KAu(IO3)4 (space group C2)
functional: DFT (r2SCAN)
cell volume per atom: 16 Å^3/atom

ordered Cr2Sn0.5Ge0.5N (space group P-6m2)
functional: DFT (r2SCAN)
cell volume per atom: 13 Å^3/atom

Ga2HgSrCl8 (space group R-3)
functional: r²SCAN+rVV10
cell volume per atom: 28 Å^3/atom

AlAg6Mg5 (space group Immm)
functional: DFT (r2SCAN)
cell volume per atom: 18 Å^3/atom